Computed values

stannite Cu2BeSnS4
functional: DFT-r2SCAN
net magnetization: 0.00 μ_B/atom